Computed values

Off-center O_Ni in NiSi (space group No. 62) was studied in PBEsol (remark: not checked against measurements), where its relative formation energy of O (most stable site = 0) under extreme Ni-rich conditions, at which a native defect forms at no energy cost equals 0.30 eV.

Within RPBE, interstitial O next to a vacancy of Al in Pd2Al3 (space group P-3m1) (vacancy on the 2d Al site) (remark: not checked against measurements; a lower pair with a displaced host atom isn't counted; only metastable, as the same atoms are lower as a pair) is found to have a relative formation energy of O (most stable site = 0) under extreme Pd-rich conditions, at which a native defect forms at no energy cost of 1.81 eV, a relative formation energy of O (most stable site = 0) under extreme Al-rich conditions, at which a native defect forms at no energy cost of 2.88 eV and a formation energy relative to the most stable O site, at the midpoint of the chemical potential range of 2.15 eV.

Within RPBE, the (Vac_La + O_i) complex in Al2La (space group No. 227) (remark: not checked against measurements) is found to have a relative formation energy of O (most stable site = 0) under extreme Al-rich conditions, at which a native defect forms at no energy cost of 0.00 eV, a relative formation energy of O (most stable site = 0) under extreme La-rich conditions, at which a native defect forms at no energy cost of 2.26 eV and a formation energy relative to the most stable O site, at the midpoint of the chemical potential range of 1.11 eV.

Within r²SCAN, off-center O on Pt's site in Pt2Si (space group I4/mmm) (remark: not checked against measurements) is found to have a relative formation energy of O (most stable site = 0) under extreme Pt-rich conditions, at which a native defect forms at no energy cost of 0.03 eV.

Within PBEsol, the (Vac_Ca + O_i) complex in Al4Ca (space group No. 139) (remark: not checked against measurements) is found to have a relative formation energy of O (most stable site = 0) under extreme Al-rich conditions, at which a native defect forms at no energy cost of 0.17 eV, a relative formation energy of O (most stable site = 0) under extreme Ca-rich conditions, at which a native defect forms at no energy cost of 2.52 eV and a formation energy relative to the most stable O site, at the midpoint of the chemical potential range of 1.21 eV.